Computed values

r²SCAN+rVV10 predicts that SrGaBi2 (P4/nmm, No. 129) has an interband ε2 (0.5 eV) of 16, an interband ε2 (0.75 eV) of 9.9, an interband ε2 (1 eV) of 9.1, an interband ε2 (1.25 eV) of 8.4, an interband ε2 (1.5 eV) of 8.1 and an interband ε2 (2 eV) of 23. hybrid DFT (HSE06) gives Eu2FeVO6 (P21/c, No. 14) a calculated band gap of 0.00 eV. r²SCAN+rVV10 gives Ca(N2H4)2(BH4)2 (C2/m, No. 12) a mean Bader basin volume (Ca) of 12.6 Å³, a mean Bader basin volume (B) of 3.9 Å³, a mean Bader basin volume (N) of 13.4 Å³ and a mean Bader basin volume (H) of 6.6 Å³. DFT (r2SCAN) gives Ta4AuZnC2 (P-6m2, No. 187) a wavelength (dip in reflectance) of 420 nm and a reflectance (dip in reflectance) of 43 %.